Computed values

Crystal  Symmetry  System  Theory  Remark  Result
butanal adsorbed on Si(100)-(2×1), with one OH and one H on each dimer, and every OH on the same side of the row  -  coverage 0.85 per nm², reacted: its O on 1 Si, 1 of its C on 1 Si, inserted into a surface bond, and in the surface 1 Si-Si bond opened  rev-vdW-DF2//r2SCAN+rVV10  not checked against measurements; other products may be lower  reactive adsorption energy from the gas (negative if exothermic) -1.69 eV
Cu  Fm-3m  interstitial P, most stable site, P next to 6 Cu, host Cu displaced off the lattice sites, P taken from PH3 with release of H2  r²SCAN  not checked against measurements  solution energy (without zero-point energy) 2.40 eV; solution energy (with zero-point energy) 2.23 eV
AlAs (aluminum arsenide)  #216  intrinsic stacking fault (ISF) on (111), hole concentration 10×10²⁰ cm⁻³  LDA on r2SCAN geometries  not checked against measurements  fault energy 15.8 mJ/m²
gas-phase reaction IrOCl₃⁻ → IrCl₃⁻ + O  -  -  ωB97M-V//ωB97X-D3(BJ)  not checked against measurements; unsure, as CCSD(T) disagrees; a ground state's spin is unsure  dissociation energy at 0 K 3.97 eV